DFT results

Task: estimate the r2SCAN+rVV10 result for Pb<sub>10</sub>Hf<sub>3</sub>Sn<sub>7</sub>O<sub>30</sub> (R3, #146).
Answer: bulk modulus 139 GPa

Q: What does HSE06 hybrid DFT give for CdZnSn<sub>2</sub>As<sub>4</sub> (I-4, #82)?
A: The theoretical band gap is 0.34 eV.